Crystal	Symmetry	System	Theory	Remark	Surface formation energy [J/m²]	expt.
CuBiTeSe	Pmc21	(010) surface, 8.7 Å film	GGA-PBE	-	0.1	-
(010)-oriented RuY₃ surface	Pnma	13.6 Å thick	PW91	doubtful: it includes the strain energy of another functional's geometry	1.1	-
GaAl2As3	P3m1	(11-20) surface, 6.0 Å film	r²SCAN	-	0.9	-
(10-10)-oriented AuCuSn₂ surface	P-3m1	3.7 Å thick	SevenNet-0 (machine-learned potential)	-	0.4	-
fluorite-type CoSi2	Fm-3m	(111) surface, 9.3 Å film	MACE-MPA-0 (machine-learned potential)	-	1.5	-
TiCu2Al	P4mm	(110) surface, 4.1 Å film	PET-OMAD-S (machine-learned potential)	-	1.7	-
Ba2YTaO6	Fm-3m	(110) surface, 12.0 Å film	PET-OMat-S (machine-learned potential)	-	1.2	-
(100)-oriented C₂GeSi₃ surface	I-4m2	9.8 Å thick	GGA-PBEsol	-	1.2	-
(10-10)-oriented Bi₂Li₃Y surface	P-3m1	8.1 Å thick	PET-OMAD-S (machine-learned potential)	-	0.8	-
(001)-oriented AuInSn surface	C2/m	5.8 Å thick	PET-OMAD-S (machine-learned potential)	-	0.4	-
(010)-oriented orthorhombic CoTe₂ surface	-	15.7 Å thick	MACE-MPA-0 (machine-learned potential)	-	0.3	-
(110)-oriented rock-salt OZn surface	-	6.1 Å thick	SevenNet-l3i5 (machine-learned potential)	-	1.3	-
(110)-oriented CdPb₃Rh₂ surface	Fmm2	10.0 Å thick	GGA-PBE	-	0.7	-
(100)-oriented CeIr₂P₂ surface	P4/nmm	4.1 Å thick	GGA-PBEsol	-	1.6	-
(110)-oriented Mo₃W surface	P4/mmm	6.7 Å thick	GGA-PBEsol	-	3.3	-
(010)-oriented NbSi₄Ti surface	P2₁/m	7.1 Å thick	GGA-PBEsol	-	1.7	-
(11-20)-oriented L11 CoPt surface	-	5.3 Å thick	LDA	doubtful: it includes the strain energy of another functional's geometry	2.8	-
fluorite CdF2	Fm-3m	(110) surface, 11.2 Å film	PET-MAD-S 1.6 (machine-learned potential)	-	0.7	-
(010)-oriented CdHg₂Te₅Zn₂ surface	Imm2	6.7 Å thick	GGA-PBEsol	-	0.3	-
cubic SrF2	Fm-3m	(111) surface, 6.7 Å film	PBE+D4	doubtful: it includes the strain energy of another functional's geometry	0.4	surface energy = 0.356 J/m² (single crystal, (111) face, cleavage)
(0001)-oriented hexagonal Lu₂O₃ surface	-	5.7 Å thick	SevenNet-l3i5 (machine-learned potential)	-	0.8	-
AgGaO2	P3m1	(11-20) surface, 4.7 Å film	SevenNet-0 (machine-learned potential)	-	0.2	-
(001)-oriented Al₂Ti surface	I4₁/amd	6.0 Å thick	PET-OMat-S (machine-learned potential)	-	1.5	-
(11-20)-oriented Cd₂S₃TeZn₂ surface	P3m1	6.1 Å thick	PBEsol+D3	doubtful: it includes the strain energy of another functional's geometry	0.5	-
(110)-oriented bcc Ta surface	-	18.5 Å thick	GGA-PBEsol	-	2.6	Ta (Im-3m): mean surface energy = 2.5 J/m² (solid at melting point)
(001)-oriented AlBMo MAB phase surface	Cmcm	7.7 Å thick	WC	doubtful: it includes the strain energy of another functional's geometry	3.0	-
(11-20)-oriented AlAs₃GaIn surface	P3m1	8.2 Å thick	PET-OMat-S (machine-learned potential)	-	0.5	-
(010)-oriented GeNi₂Si surface	P2₁/m	6.7 Å thick	GGA-PBEsol	-	1.9	-
SnGe2Te3	Cm	(010) surface, 6.5 Å film	GGA-PBE	-	0.3	-
MgSiO3	C2/m	(001) surface, 11.0 Å film	SevenNet-0 (machine-learned potential)	-	1.4	-
AlRhCo2	Pmmm	(110) surface, 4.2 Å film	GGA-PBEsol	-	1.9	-
(110)-oriented chalcopyrite As₂MgSi surface	-	8.4 Å thick	PET-OMAD-S (machine-learned potential)	-	0.7	-